Simulation summary

formula & symmetry & case & functional & result \\
\hline
AgCu7 & P4/mmm, No. 123 & - & HSE12 & electronic DOS in a window of about ±0.2 eV centered on the Fermi energy 0.215 states/eV per atom \\
IrTiCu6 & P4/mmm, No. 123 & - & MS-B86bl & electronic DOS in a window of about ±0.2 eV centered on the Fermi energy 0.863 states/eV per atom \\
ordered SnSSe0.5Te0.5 & P3m1, No. 156 & - & LAK & electronic DOS in a window of about ±0.2 eV centered on the Fermi energy 0.167 states/eV per atom \\
1T-NbSe2 & - & - & MN12-SX & electronic DOS in a window of about ±0.2 eV centered on the Fermi energy 0.492 states/eV per atom; avg. Fermi velocity v_F 5.479 10⁵ m/s \\
ZnGe & Cm, No. 8 & - & optPBE-vdW & electronic DOS in a window of about ±0.2 eV centered on the Fermi energy 0.468 states/eV per atom \\
ZnCuAl & Ama2 & - & r²SCAN & electronic DOS in a window of about ±0.2 eV centered on the Fermi energy 0.128 states/eV per atom; direction-averaged Drude plasma frequency 4.756 eV; (ρλ)_avg over directions 20.62 10⁻¹⁶ Ω m² \\
C40 VSi2 & P6422 & - & LDA+SOC & electronic DOS in a window of about ±0.2 eV centered on the Fermi energy 0.583 states/eV per atom \\
PdPt2Sb2 & R-3m, No. 166 & +2% uniaxial strain along [1-100], other dimensions held & optB86b-vdW & electronic DOS in a window of about ±0.2 eV centered on the Fermi energy 0.379 states/eV per atom \\
BaCuZnIn & R3m, No. 160 & on the lattice of BaPtZnIn & BLYP & electronic DOS in a window of about ±0.2 eV centered on the Fermi energy 0.734 states/eV per atom; avg. Fermi velocity v_F 4.094 10⁵ m/s \\
Nb3CN2 & Amm2, No. 38 & - & LAK & electronic DOS in a window of about ±0.2 eV centered on the Fermi energy 0.216 states/eV per atom \\
VRh & Cmmm, No. 65 & -0.8% uniaxial strain along [001] & DFT-LDA & electronic DOS in a window of about ±0.2 eV centered on the Fermi energy 0.808 states/eV per atom; avg. Fermi velocity v_F 2.863 10⁵ m/s; strain energy E_s 1.083 meV atom⁻¹; uniaxial stress (+ tensile, − compressive) -2.937 GPa \\
V5Si & Cmmm, No. 65 & - & r²SCAN & electronic DOS in a window of about ±0.2 eV centered on the Fermi energy 0.842 states/eV per atom \\